First-principles data

formula; space group; theory; result
Ra3PbSe4 (radium lead selenide); Cmmm; HSE06; calculated bandgap energy 2.81 eV
Sc-Rh-Sn compound Sc2RhSn; P4/mmm; r²SCAN; "interband part of Im ε(ω) at a photon energy of 3 eV 14; interband part of Im ε(ω) at a photon energy of 5 eV 11"
La-Ag-Sn compound La2Ag2Sn; Immm; r²SCAN; ρλ along the worst axis 27.0 ×10⁻¹⁶ Ω m²
Zr-Pd-Zn-In compound ZrPd4Zn2In; P4/mmm; r²SCAN; "magnitude of e²qQ/h at the Pd site 115 MHz; highest nuclear quadrupole resonance frequency of palladium 34.4 MHz; V_zz at the In nucleus 2.41 ×10²¹ V/m²; quadrupole asymmetry parameter for indium 0.00; magnitude of e²qQ/h at the In site 45.0 MHz; highest nuclear quadrupole resonance frequency of indium 7.49 MHz"
BaVB2O6; R-3; r2SCAN+U; "B–O nearest-neighbor distance 1.37 Å; V–O nearest-neighbor distance 1.92 Å; Ba–O nearest-neighbor distance 2.81 Å"
Ba-Ag-Cd compound BaAg3Cd2; P6/mmm; r²SCAN; "wavelength of the reflectance dip 550 nm; minimum reflectance of the dip 63 %"
C12H10Li2O6; C2/c; HSE06; calculated bandgap energy 3.14 eV
BeCdSn2As4; I-4; r2SCAN+rVV10; compression modulus 64 GPa
SmPt3B (samarium platinum boride); P4mm; r²SCAN; total DOS at the Fermi energy calculated with SOC 0.14 per eV per atom
V-Ru-Ir compound VRuIr; Cmcm; r²SCAN; "optical absorption per unit volume of a small spherical particle in water between 400 and 700 nm 6.2 μm²/μm³; optical absorption per unit volume of a small spherical particle in water between 700 and 1350 nm 3.0 μm²/μm³"
YSmS2I2; Pmm2; r2SCAN+rVV10; cell volume per atom 34.9 Å³/atom
Sr-La-Co compound SrLa3Co; Cmmm; r²SCAN; total magnetic moment per atom 0.00 μB/atom